BeCu2SnTe4 (space group I-4) / MACE-MPA-0 (machine-learned potential) / bulk modulus B 48 GPa
Sr2AuCuAs2 (space group P-6m2) / DFT-PBEsol / bulk modulus B 63 GPa
In5As2Sb3 (space group R-3m) / DFT-r2SCAN / bulk modulus B 60 GPa
ZnIn4N4S (space group R3m) / PET-OMat-S (machine-learned potential) / bulk modulus B 107 GPa
HfTeH2 (space group R3m) / DFT (LDA) / bulk modulus B 108 GPa
ZnIn2Te4 (space group I-4) / PET-OMAD-S (machine-learned potential) / bulk modulus B 30 GPa
Y4As3N (space group Pm-3m) / vdW-DF2 / bulk modulus B 77 GPa
HgCdZn6Se8 (space group P-42m) / DFT-PBEsol / bulk modulus B 61 GPa
Zn2C (space group P63/mmc) / SevenNet-0 (machine-learned potential) / bulk modulus B 73 GPa
magnesite (MgCO3) (space group R-3c), at p = 5 GPa / PET-OMAD-S (machine-learned potential) / bulk modulus B 136 GPa; vs measured: MgCO3 (R-3c) at ambient pressure: bulk modulus 100 GPa
SrTeF6 (space group C2/m) / SevenNet-l3i5 (machine-learned potential) (remark: doubtful) / bulk modulus B 40 GPa
Sc2Ag3 (space group I4/mmm) / PET-OMat-S (machine-learned potential) / bulk modulus B 80 GPa
MoRu3Ge2 (space group P4/mmm) / DFT (LDA) / bulk modulus B 283 GPa
HfVInC (space group P-3m1) / DFT-PBEsol / bulk modulus B 144 GPa
Mg2CdHgTe4 (space group I-4) / DFT-HSE06 / bulk modulus B 38 GPa
MoWO5 (space group Amm2) / MACE-MPA-0 (machine-learned potential) / bulk modulus B 160 GPa